amorphous SiO2 with 4.1 OH per nm², reaction C5H13O2Si* + H2O → C5H14O3Si + H* at a full inhibitor layer of trimethoxy(propyl)silane (bound by Si(nPr)(OMe)3 + H* → SiC5H13O2* + CH4O; 2.8 per nm²), 1.45 nm² cell
functional: r2SCAN+rVV10
remark: one patch of a glass that a learned potential made; the slab has a lower form
product-state length of the newly formed H–O bond: 0.96 Å

clean (0001) surface of the α polymorph of Al<sub>2</sub>O<sub>3</sub>, reaction H2S → SH* + H* (dissociative adsorption), surface cell area 1.37 nm²
functional: r2SCAN+rVV10
bond distance of the new H-O bond in the product state: 0.97 Å
bond distance of the new S-Al bond in the product state: 2.23 Å